Crystal & Symmetry & System & Method & Remark & E$_{CBM}$ − E(H⁺/H₂) at pH 7 (G0W0, vacuum energy scale) [eV] \\
\hline
LiLa3GeS7 & P63 & (10-10) surface, against: water & band alignment in G0W0 (on r2SCAN's bands) & about 1.0 eV more on a face of like energy & 0.55 \\
tetragonal I5 Pb2 Rb1 & I4/mcm, #140 & (001) surface, against: water & band alignment in G0W0 (on r2SCAN's bands) & about 1.4 eV less on a face of like energy & 1.09 \\